DFT results

DFT (r2SCAN) run on a-InGaZnO4 at a low density of 5.24 g/cm³, O atom (bonded to 2 Ga and 1 Zn at 1.82 to 2.03 Å), melt-quench model no. 3, without defects (remark: such values missed their lab check; a learned potential made the glass) finished: ¹⁷O quadrupolar coupling constant C_Q = 3.98 MHz, EFG asymmetry parameter η = 0.67